Simulation summary

[r²SCAN+D3(BJ)-ATM] Zn3Al3Sb2AsSe3 (Cm): orientationally averaged effective hole mass (harmonic average) = 0.267 mₑ, ΔE_mix vs. R3m ZnAlAsSe and R3m ZnAlSbSe = 1.511 meV/atom
[GGA-PBEsol] NaIBr2 (R-3m) (remark: doubtful): average electronic part of the relative permittivity = 3.904, static refractive index n(0) averaged over directions = 1.976
[MACE-MPA-0 (machine-learned potential)] Ti2TaW3 (P3m1): modulus of rigidity (Hill average) = 75.64 GPa, E_Hill = 203.2 GPa, single-crystal elastic constant C11 = 313.4 GPa, single-crystal elastic constant C12 = 167.5 GPa, single-crystal elastic constant C13 = 170.7 GPa, single-crystal elastic constant C33 = 304.4 GPa
[SevenNet-0 (machine-learned potential)] ZrTiN2O (C2/m): frequency of the lowest Γ-point optical mode (negative values denote imaginary frequencies) = 102.2 cm-1
[rMS-RPBEl] Cu2FeSiS4 (I-42m) (remark: not the ground state): theoretical band gap = 0.4 eV
[HSE] BaZrSiO5 (C2/c): ΔEf = -3.2 eV atom⁻¹
[WC] Mg2Nb2Ti (I4/mmm), using the Mg2Hf2Ti cell parameters: average DOS within approximately ±0.2 eV of the Fermi level = 1.404 states/eV per atom
[HSE] CsSiTe3 (P-1): ρ = 4.327 g/cm^3, average nearest-neighbour interatomic distance = 2.776 Å, lattice parameter a = 7.418 Å, b = 7.985 Å, c = 8.401 Å, mean radius of the first coordination shell around the tellurium site = 2.595 Å; vs lab value: CsSiTe3 (monoclinic): density 4.74 g/cm³ (calculated from X-ray cell)
[r²SCAN+D3(BJ)+SOC] CuHg2GaS4 (I-42m): cell volume per atom = 22 A^3/atom
[HSE12s] AgCuHgSnTe4 (I-4), at 6 GPa: theoretical lowest direct band-gap energy E_dir = 0.526 eV
[HSE] HgTe (P3221), -2% biaxial strain in the (11-20) plane: strain component in the direction normal to (11-20) = 0.838 %
[r²SCAN] Cd2HfO4 (C2/m): cell volume per atom = 14 A^3/atom
[GGA-PBEsol] L12 ZrRh3, (111)-plane biaxial strain: +3.6%: frequency of the lowest Γ-point optical mode (negative values denote imaginary frequencies) = 112.1 cm-1
[r²SCAN] YSc4AlN6 (Pmmm): cell volume per atom = 11 A^3/atom
[LDA (VWN)] YIrP2 (I-4m2): theoretical band gap = 0.0 eV
[HSE] Pb2CdSn3Se6 (C2/m): theoretical band gap = 0.7 eV
[HSE] AgZn3InO5 (P1): theoretical band gap = 1.4 eV
[r²SCAN] MgCoGe (P4/nmm), (001)-plane biaxial strain: +0.75%: frequency of the lowest Γ-point optical mode (negative values denote imaginary frequencies) = 146.4 cm-1
[GGA-PBEsol] Hf7ZrO4 (Cm): ΔEf = -1.8 eV atom⁻¹
[r²SCAN+D3(BJ)] Mg2SCl2 (P-3m1): frequency of the lowest Γ-point optical mode (negative values denote imaginary frequencies) = 101.4 cm-1, isotropic average of the lattice thermal conductivity tensor at 300 K = 6.514 W/(m K), lattice thermal conductivity perpendicular to the c axis at 300 K = 9.039 W/(m K), mean phonon thermal conductivity κph at 300 K, excluding phonon-isotope scattering = 6.649 W/(m K)
[MACE-MPA-0 (machine-learned potential)] Rb3NbSe3Te (R3m): incompressibility = 16 GPa
[SOGGA11] Hf4ZnGaC2 (P-6m2): ΔEf = -0.9 eV atom⁻¹
[r²SCAN] ordered In0.5Al0.5P0.25Sb0.75 (R3m), (0001)-plane biaxial strain: -3%: cell volume per atom = 29 A^3/atom
[DFT-LDA] Ge2As2Te5 (P-3m1), under uniaxial strain of -0.75% in the [11-20] direction (remark: doubtful: the gap is so narrow that the bands may be crossed or inverted): theoretical band gap = 0.1 eV